PBEsol run on TaV4 [R-3m] finished: resistivity times mean free path, ρλ (along c) = 5.225 10⁻¹⁶ Ω m², Poisson's ratio (Hill average) = 0.399, longitudinal speed of sound in a polycrystal = 5.257 km/s, transverse speed of sound in a polycrystal = 2.154 km/s, elastic Debye temperature = 301.7 K
PBEsol run on AuBaCd2Zn [I4mm] finished: resistivity times mean free path, ρλ (along c) = 14.36 10⁻¹⁶ Ω m²
PBEsol run on BaIn2Pt2 [I4/mmm] finished: resistivity times mean free path, ρλ (along c) = 17.86 10⁻¹⁶ Ω m²
r2SCAN run on stannous telluride [P4_2/mmc], on the lattice of PtTe finished: resistivity times mean free path, ρλ (along c) = 12.10 10⁻¹⁶ Ω m²
PBEsol run on LaRu2B2 [I4/mmm] finished: resistivity times mean free path, ρλ (along c) = 30.15 10⁻¹⁶ Ω m²
PBEsol run on BaLaZn4 [P6/mmm] finished: resistivity times mean free path, ρλ (along c) = 36.99 10⁻¹⁶ Ω m²
PBEsol run on LaPtZnAl2 [I4mm], on the lattice of SrPtZnAl2 finished: resistivity times mean free path, ρλ (along c) = 20.47 10⁻¹⁶ Ω m²
r2SCAN run on Ru2Y3Zn [P4/mmm] finished: resistivity times mean free path, ρλ (along c) = 15.56 10⁻¹⁶ Ω m²
r2SCAN run on As2NbSi2Zr [P4mm], on the lattice of TiNbSi2As2 finished: resistivity times mean free path, ρλ (along c) = 47.29 10⁻¹⁶ Ω m²
r2SCAN run on V2Zn2C [R-3m] finished: resistivity times mean free path, ρλ (along c) = 17.08 10⁻¹⁶ Ω m²
r2SCAN run on SrCa3Cu2 [P4mm] finished: resistivity times mean free path, ρλ (along c) = 15.37 10⁻¹⁶ Ω m²
PBEsol run on Cu5Sn [R32] finished: resistivity times mean free path, ρλ (along c) = 11.51 10⁻¹⁶ Ω m²